First-principles data

According to r2SCAN, Fe2Pd8Te [C2/m] has a nearest-neighbour Fe–Pd distance of 2.54 Å and a nearest-neighbour Pd–Te distance of 2.68 Å.
According to r2SCAN, intermetallic Y2Ru3Ir [R-3m, rhombohedral] has a Ru–Ru nearest-neighbor distance of 2.62 Å, a nearest-neighbour Ru–Ir distance of 2.70 Å and a nearest-neighbour Y–Ir distance of 3.08 Å.
According to r²SCAN+U, CoZnP2O7 [P-1, triclinic] has a nearest-neighbour P–O distance of 1.49 Å, a nearest-neighbour Zn–O distance of 2.03 Å and a nearest-neighbour Co–O distance of 2.04 Å.
At the r²SCAN+rVV10 level, CsLiNbCl6 [P-31c] shows a nearest-neighbour Nb–Cl distance of 2.42 Å, a nearest-neighbour Li–Cl distance of 2.52 Å and a nearest-neighbour Cs–Cl distance of 3.42 Å.
According to r²SCAN+rVV10, Hg4PaI5 (mercury protactinium iodide) [I4/m, tetragonal] has a nearest-neighbour Pa–I distance of 2.89 Å and a Hg–Hg nearest-neighbor distance of 3.08 Å.
At the r²SCAN+U level, NaWF6 (sodium tungsten fluoride) [C2/m, monoclinic] shows a nearest-neighbour W–F distance of 1.90 Å and a nearest-neighbour Na–F distance of 2.27 Å.
According to r2SCAN, Np2PON [P3m1] has a nearest-neighbour Np–O distance of 2.30 Å, a nearest-neighbour Np–N distance of 2.31 Å and a nearest-neighbour Np–P distance of 2.86 Å.
At the r2SCAN level, CsAtF2 [R-3m, rhombohedral] shows a nearest-neighbour At–F distance of 2.19 Å and a nearest-neighbour Cs–F distance of 3.03 Å.
According to r²SCAN+U, Bi5CoFe4O15 [P1] has a nearest-neighbour Co–O distance of 1.87 Å, a nearest-neighbour Fe–O distance of 1.95 Å and a nearest-neighbour Bi–O distance of 2.25 Å.
According to r2SCAN, Sc3Pd [Pnma] has a nearest-neighbour Sc–Pd distance of 2.67 Å.
According to r2SCAN, ordered YMg0.5Zn1.5Ga2 [P-4m2, tetragonal] has a nearest-neighbour Zn–Ga distance of 2.38 Å, a nearest-neighbour Mg–Ga distance of 2.62 Å and a nearest-neighbour Y–Zn distance of 3.13 Å.
At the r2SCAN level, NaLi2Np3Se6 [C2/m] shows a nearest-neighbour Li–Se distance of 2.92 Å, a nearest-neighbour Np–Se distance of 2.92 Å and a nearest-neighbour Na–Se distance of 2.97 Å.
At the r2SCAN level, Rh2Pd2Pt3 [C2/m] shows a nearest-neighbour Rh–Pt distance of 2.71 Å, a nearest-neighbour Rh–Pd distance of 2.73 Å and a nearest-neighbour Pd–Pt distance of 2.75 Å.
At the r2SCAN level, intermetallic CaLaPdCu [Amm2, orthorhombic] shows a nearest-neighbour Pd–Cu distance of 2.71 Å, a nearest-neighbour La–Cu distance of 3.05 Å and a nearest-neighbour Ca–Cu distance of 3.08 Å.
According to r²SCAN+rVV10, SnP2Se3S3 [R3, rhombohedral] has a nearest-neighbour P–S distance of 2.04 Å, a nearest-neighbour P–Se distance of 2.18 Å and a nearest-neighbour Sn–S distance of 2.62 Å.
According to r²SCAN+rVV10, C12H17N4O6P [Pmn2_1, orthorhombic] has a nearest-neighbour P–O distance of 1.50 Å.